First-principles data

r2SCAN+rVV10 run on Si(110) surface covered with adsorbed chlorine, reaction BH3(g) + Cl* → BH2* + HCl(g) (exchange with a surface group; the two bonds swap partners) at a surface Si atom, 1.25 nm² cell (remark: includes the strain of a crowded layer) finished: r(B-Si), bond formed, in the product geometry = 2.04 angstrom